Calculated properties

- Ru in P63/mmc, ordered alloy formed by replacing 1 out of every 16 Ru atoms with As, neutral Ru15As cell of symmetry P-6m2, in tension along [0001], other stresses relaxed: r2SCAN meta-GGA (remark: run without spin, though a magnetic state lies lower at the highest stress) ΔV/V_0 at 1% tensile strain 0.5 %, ΔV/V_0 at 2.5% tensile strain 1.2 %, ΔV/V_0 at 5% tensile strain 2.6 %, ΔV/V_0 at 7.5% tensile strain 4.2 %, ΔV/V_0 at 8.8% tensile strain 4.9 %, ΔV/V_0 at 10% tensile strain 5.7 %
- amorphous In-Ga-Zn-O (In:Ga:Zn = 5:1:3), O atom (bonded to 2 In, 1 Ga and 1 Zn; to 2 In and 2 Zn without the defect; 2.61 Å from the defect) at an O vacancy holding one H (charge -1; as H on metal; the missing O was bonded to 2 In and 2 Zn; nearest metals In at 1.6 Å, In at 2.0 Å, Zn at 2.1 Å, Zn at 3.2 Å and Zn at 3.5 Å): LAK on r2SCAN geometries (remark: such values missed their lab check; a learned potential made the glass; metals trap two of the electrons, and in HSE06 such forms are almost never as stable as charge +1) ¹⁷O quadrupolar coupling constant C_Q -1.46 MHz
- HF2⁻-induced Si-H bond rupture in the SiH(CH3)2-H cluster of hydrogen-rich SiC or SiCO in water, 3 further explicit waters, etchant at 1 mol/L, direct path with no adduct: ωB97M-V/SMD//B3LYP-D4 (remark: this method missed its lab check) ΔG‡(25 °C, largest rise from reactants or any earlier minimum) 83.7 kJ/mol, log10 of the reaction rate per bond in 1/s from the Eyring equation at 25 °C with 1 M etchant -1.9, log_10 of the per-bond second-order Eyring rate constant (M⁻¹ s⁻¹) at 25 °C in the dilute limit -1.9
- amorphous In-Ga-Zn-O (In:Ga:Zn = 3:2:1), O atom (bonded to 2 In and 1 Ga; 2.62 Å from the defect) at interstitial H (charge -1; as a hydroxyl; nearest metals Ga at 2.3 Å, In at 2.5 Å, Ga at 2.5 Å, In at 2.6 Å and In at 2.9 Å): r2SCAN meta-GGA (remark: not checked against measurements; a learned potential made the glass; metals trap two of the electrons, and in HSE06 such forms are almost never as stable as charge +1; includes a lasting rearrangement of the glass; without the cell's charged background, about 0.2 eV higher per unit of positive charge; with the core hole its sign may differ) initial-state O 1s binding energy relative to the average for oxygen in the defect-free film -0.11 eV, initial-state contribution to the O 1s binding energy shift, referenced to the same atom with no defect present -0.09 eV
- baddeleyite-type HfO2, pair made of hafnium-site indium and hafnium-site lutetium, net spin 0 μB at charge 0 and 1 μB at charge -1: r2SCAN meta-GGA (remark: one charge is never the lowest (negative U); the host also self-traps holes; such energies were too low in their lab check) E_abs for hole photoemission to the valence band from q = 0 (vertical) 4.55 eV
- Bi on Ti's site in amorphous Ti47N33O20, mean over sites: RPBE on r2SCAN geometries (remark: not checked against measurements; a learned potential made the glass; only 2 sites gave a value; sites were chosen for an easy hop of the host's atom) solute–vacancy binding energy for an adjacent Ti vacancy (positive = attraction) 0.45 eV
- amorphous Ga-Zn oxide (Ga:Zn = 2:1), O atom (neighbours Ga at 1.93 Å (which has 4 O), Ga at 2.01 Å (4 O), Zn at 2.10 Å (4 O), Zn at 2.12 Å (4 O); 2.54 Å from the defect) at an O vacancy (charge +2; the missing O was bonded to 2 Ga and 1 Zn; nearest metals Ga at 2.0 Å, Ga at 2.4 Å, Zn at 2.9 Å, Ga at 3.0 Å and Zn at 3.7 Å): LAK on r2SCAN geometries (remark: such values missed their lab check; a learned potential made the glass; includes a lasting rearrangement of the glass) ¹⁷O quadrupolar coupling constant C_Q 2.37 MHz, quadrupole asymmetry parameter η 0.49
- α-cristobalite SiO2(101) with 4.9 single silanols per nm², band of the O-H stretch of OH bonded to Ge (one mode per cell) at the reacting site before the step Ge-O-H* + Hf(NMe2)4 → Ge-O-Hf(NMe2)3* + HNMe2 (earlier: GeCl4 binds at O-H and loses Cl as HCl, then H2O replaces the grafted group's Cl with OH, releasing HCl (three times)), 1.6 nm² cell: rev-vdW-DF2 (remark: such values missed their lab check in r2SCAN+rVV10) harmonic frequency 3675 1/cm
- second intermediate in the aqueous cleavage of the Si-N bond of Si(NHSiH3)2(NH2)-NHSiH3 (a cluster model of silicon nitride) by HO2⁻ (keeping its O-O bond), 3 further explicit waters, etchant at 1 mol/L, associative path; at this point: adduct: ωB97M-V/SMD//B3LYP-D4 Wiberg index of the scissile Si–N bond to the leaving group 0.32, IAO atomic charge at the Si centre 1.69 e, leaving-nitrogen IAO charge -0.97 e, Wiberg bond index of the newly formed Si–O bond 0.68
- clean Si(100) surface with the p(2×2) buckled-dimer reconstruction, one impact of a neutral 50 eV Ar atom, incident at 30° from the normal, on a line that passes 0.69 Å from Si at the top and 1.27 Å from Si 1.4 Å below the top, slab at 0 K: r2SCAN meta-GGA (remark: not checked against measurements; not converged with the k-mesh; one trajectory, not a mean) net energy change of the relaxed slab plus any departed species at rest, relative to the pristine slab and the free projectile 9.08 eV
- wurtzite AlN in P63mc, Y on Al's site next to a vacancy of Al, charge -2, spin 1/2, about Cs symmetry, nucleus: N with 4 Al at 1.87 to 2.23 Å, 2.82 Å from the atom with the most spin: HSE06 hybrid DFT integrated p spin density inside the atomic PAW sphere 0.042 electrons
- NbH2F3 + SiH4 → NbH3F2 + SiH3F (gas-phase ligand exchange): transition-state theory with Eckart tunneling on ωB97M-V//ωB97X-D3(BJ) (remark: not checked against measurements) log₁₀ of the second-order rate constant (cm³ molecule⁻¹ s⁻¹) in the infinite-pressure limit at 100 °C -18.7, log₁₀ of the second-order rate constant (cm³ molecule⁻¹ s⁻¹) in the infinite-pressure limit at 200 °C -17.6, log₁₀ of the second-order rate constant (cm³ molecule⁻¹ s⁻¹) in the infinite-pressure limit at 300 °C -16.8, log₁₀ of the second-order rate constant (cm³ molecule⁻¹ s⁻¹) in the infinite-pressure limit at 400 °C -16.2
- amorphous InGaZnO4 with 6.9 OH per nm², band of the O-H stretch of OH bonded to Al (one mode per cell) at the reacting site after the step O-AlMe(OiPr)* + H2O → O-Al(OH)(OiPr)* + CH4 (earlier: AlMe2(OiPr) monomer binds at O-H and loses Me as CH4), 1.2 nm² cell: DFT (PBEsol) (remark: such values missed their lab check in r2SCAN+rVV10; one small patch, and a learned potential made the glass; the product may have lower forms) harmonic frequency 3804 1/cm
- reaction Ti(CH3)Cl3(g) + 7 SiH3Cl(g) → TiSi2(s) + 5 SiCl2(g) + 10 H2(g) + CH4(g): ωB97M(2) with measured sublimation enthalpies and rev-vdW-DF2's formation energy of the solid (remark: the same calculation in ωB97M-V missed its lab check) heat of reaction at 298 K (ΔH) 5.37 eV
- initially bare GaAs(110), after adsorbing 22.2 F per nm², 1.35 nm² cell: r2SCAN+rVV10 (remark: a rebuilt layer, which a real surface needn't reach) avg. Bader partial charge prior to modification, surface Ga binding 5 added F 0.68 e, average Bader charge on surface Ga atoms with 5 added F, after surface modification 2.01 e, d_bb(Ga–As), mean over intact back bonds, before modification, surface Ga bonded to 5 added F 2.413 Å, mean Ga–As back-bond length after modification, intact back bonds of surface Ga bonded to 5 added F 2.527 Å
- amorphous In-Ga-Zn-O (In:Ga:Zn = 1:4:1), O atom (bonded to 3 Ga; 3.70 Å from the defect) at interstitial H (charge -1; as H on metal; nearest metals Ga at 1.7 Å, Zn at 1.9 Å, Ga at 2.5 Å, Ga at 2.6 Å and Ga at 3.2 Å): r2SCAN meta-GGA (remark: such values missed their lab check; a learned potential made the glass; usually not the lowest form at this charge) ¹⁷O quadrupolar coupling constant C_Q 5.16 MHz, quadrupole asymmetry parameter η 0.27